Relaxed structures from a DFT study of In on Cd's site at the Te core of the 30° Shockley partial in CdTe (F-43m)

They can include metastable forms and reference structures, such as a clean host or a free molecule. Learned potentials proposed many of the starting structures, and made any amorphous part.

The defect in the dipole's cell (Cd287InTe288, charge +2, net moment 1 μB), relaxed in r2SCAN:
576
Lattice="24.8616 -22.7179 1.0841 23.4425 22.7179 -1.3517 0 0 18.5481" pbc="T T T"
Cd 33.182 11.86 -0.662
Cd 17.09 11.767 -0.555
Te 17.128 14.627 -0.551
Te 27.888 7.087 -0.456
Cd 22.485 7.998 -0.452
Cd 30.544 8.056 -0.528
Te 22.477 10.841 -0.489
Te 30.524 10.885 -0.549
Cd 25.152 11.797 -0.488
Te 25.175 14.637 -0.46
Cd 19.82 15.56 -0.47
Cd 27.847 15.605 -0.501
Cd 27.959 4.256 -0.362
Te 19.89 18.411 -0.384
Te 27.902 18.441 -0.41
Cd 22.584 19.377 -0.359
Cd 25.528 0.47 -0.153
Te 30.861 -0.51 -0.142
Cd 17.511 0.388 -0.105
Cd 33.476 0.51 -0.142
Cd 31.097 -3.349 0.099
Te 36.623 -4.204 0.199
Te 17.789 -8.06 0.35
Cd 36.603 -7.087 0.318
In 15.065 -3.343 0.345
Cd 12.434 -7.148 0.603
Cd 39.335 -3.383 0.608
Te 9.748 -8.032 0.738
Te 12.418 -4.304 0.673
Cd 7.125 -3.282 0.863
Te 39.599 -0.505 0.916
Te 47.617 -0.497 0.883
Cd 44.964 0.466 0.931
Te 7.23 -0.452 1.013
Cd 4.589 0.509 1.103
Te 4.873 3.337 1.329
Cd 7.581 4.272 1.341
Cd 39.957 4.368 1.327
Te 7.655 7.116 1.443
Te 39.933 7.173 1.411
Cd 10.365 8 1.547
Cd 37.235 0.752 1.576
Te 13.132 3.184 1.587
Te 37.254 3.508 1.64
Cd 34.536 8.115 1.63
Te 34.531 10.931 1.648
Cd 13.071 11.8 1.634
Te 15.767 7.044 1.722
Cd 15.79 4.192 1.768
Te 31.897 7.11 1.787
Cd 18.449 7.988 1.813
Te 18.448 10.84 1.769
Te 26.506 10.865 1.829
Cd 21.131 11.782 1.827
Cd 29.174 11.826 1.774
Te 21.164 14.629 1.848
Te 29.187 14.659 1.808
Te 21.266 3.305 1.925
Cd 31.933 4.287 1.869
Te 23.859 7.081 1.872
Cd 26.529 8.03 1.859
Cd 23.846 15.585 1.863
Cd 26.596 19.406 1.921
Cd 13.57 0.349 1.955
Te 29.305 3.29 1.965
Cd 23.938 4.247 1.962
Te 23.915 18.428 1.951
Te 18.893 -0.48 2.218
Te 26.861 -0.491 2.184
Te 34.863 -0.503 2.189
Cd 21.542 0.488 2.157
Cd 29.514 0.464 2.167
Cd 24.409 -18.447 2.45
Te 24.376 -4.257 2.375
Te 32.492 -4.264 2.433
Cd 19.074 -3.289 2.424
Cd 27.052 -3.324 2.365
Te 21.725 -19.421 2.52
Te 24.478 -15.61 2.533
Cd 27.164 -14.659 2.507
Te 27.182 -11.816 2.524
Cd 29.868 -10.884 2.54
Te 21.792 -8.034 2.544
Te 29.853 -8.035 2.489
Cd 24.468 -7.093 2.48
Cd 32.541 -7.125 2.545
Cd 35.184 -3.371 2.48
Cd 19.18 -14.626 2.629
Te 35.248 -11.857 2.616
Cd 21.833 -10.868 2.57
Te 16.406 -4.309 2.634
Te 19.152 -11.803 2.677
Te 37.95 -8.047 2.65
Cd 16.428 -7.171 2.665
Cd 13.774 -10.893 2.847
Cd 40.648 -7.152 2.849
Te 13.76 -8.069 2.913
Te 40.705 -4.286 2.925
Cd 43.42 -3.366 3.02
Cd 8.41 -7.092 3.069
Te 8.463 -4.264 3.148
Cd 11.123 -3.268 3.068
Te 43.605 -0.517 3.234
Cd 40.991 0.511 3.241
Te 11.174 -0.464 3.268
Cd 8.549 0.562 3.303
Te 3.325 -0.473 3.447
Cd 0.662 0.477 3.479
Te 41.192 3.316 3.63
Te 8.956 3.356 3.661
Cd 38.593 8.103 3.742
Cd 11.716 4.202 3.832
Te 11.708 7.055 3.881
Te 35.904 7.207 3.938
Cd 35.857 4.409 3.972
Cd 14.401 7.977 4.031
Te 14.412 10.842 3.966
Cd 33.174 11.848 3.978
Te 17.222 3.3 4.124
Te 19.822 7.082 4.146
Cd 30.538 8.049 4.109
Te 22.485 10.857 4.149
Te 30.515 10.878 4.088
Cd 17.098 11.773 4.084
Cd 25.162 11.808 4.15
Te 17.131 14.631 4.086
Cd 27.861 15.615 4.135
Te 33.284 3.317 4.194
Cd 19.898 4.245 4.231
Te 27.881 7.082 4.18
Cd 22.502 8.017 4.188
Te 25.186 14.648 4.177
Cd 19.824 15.561 4.168
Te 27.934 18.453 4.223
Te 25.293 3.294 4.295
Cd 27.95 4.251 4.275
Te 19.892 18.411 4.252
Cd 22.586 19.373 4.275
Te 14.938 -0.511 4.432
Te 22.848 -0.481 4.502
Te 30.867 -0.509 4.5
Cd 17.548 0.506 4.52
Cd 25.509 0.467 4.492
Cd 33.481 0.511 4.498
Cd 28.419 -18.443 4.743
Te 28.418 -4.263 4.694
Cd 23.024 -3.31 4.688
Cd 31.099 -3.347 4.737
Te 25.728 -19.405 4.762
Cd 20.436 -18.438 4.846
Te 28.498 -15.602 4.823
Cd 25.84 -10.876 4.841
Te 25.81 -8.035 4.803
Cd 28.491 -7.107 4.801
Te 20.354 -4.262 4.763
Te 36.622 -4.207 4.835
Te 20.476 -15.608 4.94
Cd 23.158 -14.654 4.856
Cd 31.194 -14.669 4.855
Te 23.159 -11.818 4.887
Te 31.219 -11.819 4.861
Cd 33.917 -10.912 4.938
Te 33.918 -8.045 4.871
Cd 20.445 -7.095 4.862
Cd 17.805 -10.863 5
Te 17.771 -8.033 4.999
Cd 36.601 -7.092 4.953
Cd 15.011 -3.264 4.963
Te 15.128 -11.798 5.158
Cd 39.333 -3.384 5.244
Cd 12.413 -7.147 5.25
Te 12.417 -4.328 5.327
Te 9.733 -8.047 5.378
Cd 7.169 -3.289 5.488
Te 47.606 -0.5 5.509
Te 39.599 -0.506 5.553
Cd 44.955 0.468 5.562
Te 7.383 -0.454 5.698
Cd 12.535 0.391 5.666
Cd 4.703 0.489 5.766
Te 4.911 3.325 5.968
Cd 7.621 4.257 5.996
Cd 39.957 4.37 5.964
Te 39.933 7.174 6.048
Te 7.673 7.102 6.092
Cd 37.237 0.754 6.214
Te 13.036 3.199 6.159
Cd 10.39 7.969 6.226
Te 37.254 3.509 6.278
Cd 34.534 8.113 6.266
Te 34.531 10.927 6.284
Cd 13.068 11.803 6.272
Cd 15.744 4.125 6.394
Te 15.74 6.999 6.361
Te 31.895 7.107 6.424
Te 18.44 10.823 6.408
Cd 29.171 11.823 6.412
Te 29.183 14.656 6.448
Cd 31.93 4.285 6.505
Te 23.857 7.075 6.511
Cd 18.419 7.967 6.454
Cd 26.527 8.025 6.498
Te 26.503 10.861 6.467
Cd 21.122 11.771 6.466
Te 21.161 14.621 6.485
Cd 23.842 15.579 6.499
Te 21.258 3.299 6.572
Te 29.301 3.287 6.6
Cd 23.932 4.239 6.604
Te 23.916 18.422 6.584
Cd 26.599 19.394 6.551
Te 26.856 -0.494 6.822
Te 34.866 -0.504 6.828
Cd 21.492 0.477 6.806
Cd 29.51 0.462 6.805
Te 18.832 -0.489 6.85
Te 24.374 -4.259 7.011
Cd 27.049 -3.327 7.003
Cd 24.409 -18.447 7.084
Cd 27.161 -14.657 7.139
Te 29.854 -8.035 7.125
Cd 24.461 -7.095 7.118
Te 32.493 -4.264 7.069
Cd 35.186 -3.372 7.117
Cd 18.997 -3.318 7.078
Te 21.725 -19.42 7.156
Te 24.477 -15.611 7.169
Te 27.181 -11.816 7.16
Cd 21.828 -10.862 7.208
Cd 29.867 -10.883 7.172
Te 21.783 -8.029 7.183
Cd 32.542 -7.124 7.176
Cd 19.178 -14.62 7.265
Te 35.254 -11.879 7.265
Te 19.147 -11.796 7.311
Te 37.949 -8.045 7.287
Cd 16.41 -7.088 7.317
Te 16.344 -4.265 7.263
Cd 13.771 -10.879 7.488
Cd 40.648 -7.151 7.485
Te 13.755 -8.059 7.556
Te 40.705 -4.285 7.561
Cd 8.408 -7.094 7.71
Cd 43.421 -3.366 7.655
Cd 11.13 -3.332 7.671
Te 8.452 -4.265 7.805
Te 43.605 -0.517 7.869
Cd 40.991 0.511 7.877
Te 11.42 -0.554 8.03
Te 3.309 -0.481 8.042
Cd 0.65 0.48 8.093
Cd 8.721 0.493 8.055
Te 8.98 3.308 8.325
Te 41.192 3.315 8.266
Cd 38.589 8.103 8.379
Cd 11.746 4.077 8.527
Te 11.725 6.968 8.546
Cd 35.855 4.407 8.609
Te 35.902 7.205 8.576
Te 14.408 10.835 8.601
Cd 33.167 11.833 8.612
Cd 14.391 7.97 8.666
Cd 30.534 8.042 8.746
Te 30.508 10.869 8.726
Cd 17.094 11.771 8.719
Te 17.129 14.63 8.722
Te 17.155 3.274 8.77
Te 33.282 3.315 8.83
Te 19.803 7.053 8.779
Te 27.877 7.076 8.818
Cd 22.484 7.996 8.822
Te 22.476 10.84 8.785
Cd 25.152 11.795 8.787
Te 25.175 14.635 8.815
Cd 19.822 15.561 8.803
Cd 27.848 15.6 8.775
Te 25.291 3.29 8.933
Cd 19.849 4.208 8.867
Cd 27.949 4.246 8.912
Te 19.893 18.412 8.887
Te 27.907 18.438 8.864
Cd 22.588 19.375 8.908
Te 14.676 -0.591 9.082
Te 22.836 -0.487 9.13
Te 30.867 -0.513 9.136
Cd 17.358 0.459 9.082
Cd 25.498 0.464 9.126
Cd 33.48 0.509 9.135
Te 28.417 -4.266 9.331
Cd 23.019 -3.316 9.323
Te 25.732 -19.405 9.394
Cd 28.425 -18.446 9.367
Te 25.81 -8.036 9.438
Cd 28.491 -7.11 9.438
Te 20.351 -4.258 9.397
Cd 31.099 -3.352 9.375
Cd 20.435 -18.437 9.482
Te 28.496 -15.604 9.452
Cd 23.158 -14.654 9.492
Cd 31.185 -14.661 9.482
Te 23.158 -11.818 9.522
Te 31.218 -11.814 9.493
Cd 25.84 -10.877 9.478
Te 33.918 -8.035 9.505
Cd 20.432 -7.089 9.501
Te 36.623 -4.206 9.472
Te 20.475 -15.607 9.574
Cd 17.8 -10.858 9.635
Cd 33.913 -10.897 9.564
Te 17.76 -8.031 9.628
Cd 36.604 -7.09 9.592
Cd 14.981 -3.337 9.624
Te 15.124 -11.798 9.794
Cd 12.394 -7.152 9.891
Cd 39.335 -3.384 9.881
Te 9.718 -8.065 10.018
Te 12.363 -4.343 10.006
Cd 7.139 -3.312 10.146
Te 47.611 -0.498 10.136
Te 39.598 -0.506 10.189
Cd 44.959 0.467 10.195
Te 7.288 -0.472 10.296
Cd 4.632 0.503 10.363
Te 4.894 3.33 10.602
Cd 7.602 4.264 10.631
Cd 39.956 4.368 10.6
Te 7.664 7.109 10.714
Te 39.932 7.172 10.683
Cd 10.374 7.998 10.824
Cd 37.236 0.752 10.85
Te 13.124 3.198 10.913
Te 37.253 3.508 10.914
Cd 34.533 8.109 10.905
Te 34.529 10.923 10.922
Cd 13.073 11.799 10.912
Te 15.766 7.061 11.006
Te 18.448 10.843 11.045
Cd 15.773 4.212 11.075
Cd 31.93 4.283 11.142
Te 23.848 7.067 11.147
Te 31.894 7.104 11.061
Cd 18.451 7.992 11.093
Cd 26.518 8.017 11.134
Te 26.496 10.853 11.105
Cd 21.131 11.782 11.101
Cd 29.164 11.814 11.05
Te 21.161 14.628 11.122
Te 29.171 14.646 11.089
Cd 23.843 15.583 11.137
Te 21.242 3.293 11.201
Te 29.301 3.285 11.237
Cd 23.919 4.23 11.237
Te 23.909 18.426 11.222
Cd 26.59 19.402 11.194
Te 18.753 -0.484 11.42
Te 26.856 -0.497 11.449
Cd 21.429 0.464 11.403
Cd 29.51 0.46 11.438
Te 34.865 -0.504 11.465
Cd 13.614 0.387 11.46
Te 24.37 -4.26 11.649
Cd 27.046 -3.33 11.639
Cd 24.412 -18.448 11.718
Te 32.495 -4.267 11.707
Cd 18.991 -3.303 11.701
Te 21.727 -19.421 11.79
Te 24.479 -15.611 11.803
Cd 27.164 -14.66 11.774
Te 27.183 -11.818 11.794
Cd 21.827 -10.864 11.843
Cd 29.869 -10.885 11.81
Te 21.783 -8.032 11.813
Te 29.855 -8.037 11.762
Cd 24.46 -7.095 11.752
Cd 32.543 -7.128 11.817
Cd 35.186 -3.373 11.755
Cd 19.177 -14.621 11.9
Te 35.251 -11.859 11.889
Te 19.146 -11.798 11.943
Te 37.95 -8.048 11.925
Te 16.349 -4.284 11.92
Cd 16.407 -7.109 11.951
Cd 13.769 -10.886 12.125
Cd 40.649 -7.152 12.123
Te 13.752 -8.067 12.192
Te 40.705 -4.285 12.198
Cd 8.395 -7.106 12.346
Cd 43.421 -3.366 12.291
Cd 11.088 -3.295 12.347
Te 8.428 -4.282 12.454
Te 43.605 -0.517 12.502
Cd 40.991 0.51 12.513
Te 11.159 -0.488 12.616
Cd 8.554 0.559 12.627
Te 3.303 -0.474 12.678
Cd 0.644 0.478 12.729
Te 41.191 3.314 12.902
Te 8.95 3.356 12.958
Cd 38.592 8.097 13.016
Cd 11.706 4.221 13.148
Cd 35.856 4.406 13.247
Te 11.703 7.07 13.169
Te 35.903 7.204 13.214
Te 14.411 10.842 13.246
Cd 33.172 11.845 13.248
Cd 14.401 7.976 13.323
Te 17.216 3.299 13.411
Te 19.818 7.079 13.425
Cd 30.535 8.045 13.381
Te 22.48 10.852 13.424
Te 30.514 10.873 13.362
Cd 17.097 11.773 13.361
Cd 25.156 11.801 13.425
Te 17.13 14.631 13.361
Cd 19.822 15.561 13.442
Cd 27.846 15.606 13.414
Te 33.283 3.315 13.468
Cd 19.891 4.243 13.516
Cd 27.946 4.245 13.547
Te 27.878 7.077 13.453
Cd 22.499 8.012 13.464
Te 25.174 14.64 13.454
Te 19.888 18.411 13.525
Te 27.9 18.441 13.505
Cd 22.582 19.375 13.547
Te 25.288 3.289 13.566
Te 22.82 -0.485 13.725
Cd 25.486 0.461 13.743
Te 30.866 -0.511 13.77
Cd 17.542 0.5 13.797
Cd 33.48 0.51 13.772
Te 14.905 -0.463 13.899
Te 25.725 -19.406 14.031
Cd 28.416 -18.442 14.01
Te 20.336 -4.259 14.025
Te 28.418 -4.265 13.965
Cd 23.007 -3.312 13.956
Cd 31.1 -3.349 14.009
Cd 20.435 -18.44 14.115
Te 28.498 -15.601 14.09
Cd 23.158 -14.656 14.126
Cd 31.193 -14.668 14.121
Te 31.219 -11.818 14.131
Cd 25.841 -10.878 14.112
Te 25.811 -8.037 14.071
Te 33.919 -8.044 14.145
Cd 20.44 -7.091 14.131
Cd 28.492 -7.109 14.073
Te 36.624 -4.207 14.109
Te 20.476 -15.609 14.207
Te 23.16 -11.82 14.155
Cd 33.917 -10.911 14.21
Cd 36.602 -7.091 14.228
Cd 14.979 -3.255 14.199
Cd 17.804 -10.871 14.271
Te 17.769 -8.042 14.261
Te 15.128 -11.804 14.429
Cd 12.402 -7.123 14.513
Cd 39.336 -3.384 14.518
Te 12.393 -4.306 14.636
Te 9.731 -8.051 14.653
Cd 7.13 -3.296 14.785
Te 39.603 -0.506 14.829
Te 47.603 -0.498 14.773
Cd 44.953 0.467 14.832
Te 7.253 -0.462 14.931
Cd 4.611 0.505 15.02
Cd 12.404 0.343 15.105
Te 4.884 3.334 15.243
Cd 39.958 4.365 15.238
Cd 7.596 4.268 15.285
Te 39.935 7.17 15.321
Te 7.661 7.113 15.364
Cd 37.24 0.751 15.489
Te 13.019 3.18 15.452
Cd 10.376 7.981 15.509
Cd 34.533 8.111 15.541
Te 37.255 3.507 15.552
Te 15.738 6.974 15.645
Te 34.529 10.926 15.558
Cd 13.067 11.805 15.55
Cd 15.733 4.089 15.696
Te 31.894 7.107 15.697
Cd 18.41 7.957 15.734
Te 18.435 10.815 15.684
Te 26.504 10.861 15.741
Cd 21.117 11.767 15.741
Cd 29.172 11.821 15.686
Te 29.181 14.654 15.724
Te 21.27 3.297 15.845
Cd 31.93 4.285 15.778
Te 23.861 7.077 15.786
Cd 26.531 8.026 15.772
Te 21.154 14.617 15.76
Cd 23.834 15.577 15.775
Cd 26.578 19.398 15.832
Te 29.301 3.288 15.872
Cd 23.939 4.243 15.88
Te 23.899 18.42 15.861
Te 18.887 -0.484 16.108
Te 26.849 -0.493 16.074
Te 34.866 -0.503 16.102
Cd 21.537 0.475 16.061
Cd 29.505 0.462 16.07
Te 24.374 -4.258 16.273
Te 32.493 -4.263 16.343
Cd 27.049 -3.324 16.271
Te 21.721 -19.421 16.427
Cd 24.405 -18.446 16.353
Te 24.477 -15.61 16.439
Cd 27.162 -14.657 16.409
Te 27.181 -11.815 16.431
Cd 29.867 -10.883 16.444
Te 21.79 -8.034 16.444
Te 29.854 -8.034 16.398
Cd 24.466 -7.095 16.387
Cd 32.541 -7.123 16.449
Cd 35.186 -3.372 16.391
Cd 19.025 -3.297 16.352
Cd 19.182 -14.63 16.537
Te 35.25 -11.869 16.541
Cd 21.834 -10.868 16.479
Te 16.352 -4.313 16.531
Te 19.154 -11.807 16.578
Te 37.949 -8.043 16.563
Cd 16.42 -7.163 16.593
Cd 13.77 -10.894 16.757
Te 13.753 -8.071 16.812
Cd 40.648 -7.15 16.761
Te 40.706 -4.284 16.837
Cd 43.422 -3.364 16.931
Cd 11.065 -3.189 16.903
Cd 8.402 -7.093 16.978
Te 8.443 -4.271 17.089
Te 43.613 -0.515 17.147
Cd 8.643 0.445 17.242
Cd 40.997 0.51 17.154
Te 3.275 -0.478 17.323
Cd 0.623 0.481 17.372
Te 11.243 -0.482 17.468
Te 41.193 3.315 17.541
Te 8.927 3.29 17.596
Cd 38.591 8.096 17.652
Cd 11.683 4.072 17.78
Te 11.711 6.968 17.82
Te 35.902 7.205 17.85
Cd 35.856 4.407 17.883
Cd 14.382 7.959 17.937
Te 14.406 10.827 17.875
Te 17.185 3.212 18.046
Te 33.282 3.316 18.104
Cd 19.85 4.201 18.137
Te 19.808 7.047 18.053
Te 25.304 3.296 18.206
Te 14.913 -0.653 18.269
Te 22.87 -0.482 18.396
Cd 28.404 -18.437 18.643
Te 28.415 -4.263 18.602
Cd 23.04 -3.31 18.591
Te 25.715 -19.404 18.668
Te 28.488 -15.597 18.728
Te 25.811 -8.035 18.71
Cd 28.492 -7.108 18.711
Te 20.372 -4.269 18.657
Cd 20.437 -18.439 18.757
Te 20.478 -15.609 18.849
Cd 23.161 -14.656 18.767
Cd 31.179 -14.655 18.758
Te 23.161 -11.819 18.795
Te 31.214 -11.807 18.769
Cd 25.843 -10.877 18.752
Cd 33.909 -10.891 18.841
Te 33.916 -8.029 18.781
Cd 20.459 -7.101 18.77
Cd 17.812 -10.891 18.907
Te 15.128 -11.804 19.064
